amorphous InGaZnO4 of low density (5.53 g/cm³), Ga atom (neighbours O at 1.83, 1.83, 1.84 and 1.85 Å; nearest metal In at 3.04 Å; 4.77 Å from the defect) at an O vacancy (charge +1; the missing O was bonded to 1 Ga and 2 Zn; nearest metals Ga at 1.6 Å, Zn at 1.9 Å, Ga at 3.0 Å, Zn at 3.2 Å and Ga at 3.7 Å) by r2SCAN meta-GGA (remark: not checked against measurements; a learned potential made the glass; this method's Ga and In couplings were 30 to 70% too small in two measured radicals; the isotropic part lacks core polarization; this form is never the stable one in HSE06) -> isotropic hyperfine coupling a_iso of gallium-69 24.3 MHz, smallest-magnitude principal component of the ⁶⁹Ga HFC tensor 22.7 MHz, intermediate-magnitude ⁶⁹Ga A-tensor principal component 22.8 MHz, principal value of A(⁶⁹Ga) with the largest magnitude 27.5 MHz
glassy Ga2O3, Ga atom (neighbours O at 1.94, 1.96, 1.97, 2.02 and 2.24 Å; H at 1.65 Å; nearest metal Ga at 2.94 Å; 1.65 Å from the defect) at an O vacancy holding one H (charge 0; as H on metal; the missing O was bonded to 3 Ga; nearest metals Ga at 1.7 Å, Ga at 1.8 Å, Ga at 1.9 Å, Ga at 3.3 Å and Ga at 3.3 Å) by HSE06 on r2SCAN geometries (remark: not checked against measurements; a learned potential made the glass; this method's Ga and In couplings were 30 to 70% too small in two measured radicals; the isotropic part lacks core polarization; this form is never the stable one in HSE06) -> isotropic hyperfine coupling a_iso of gallium-69 561 MHz, smallest-magnitude principal component of the ⁶⁹Ga HFC tensor 542 MHz, intermediate-magnitude ⁶⁹Ga A-tensor principal component 542 MHz, principal value of A(⁶⁹Ga) with the largest magnitude 599 MHz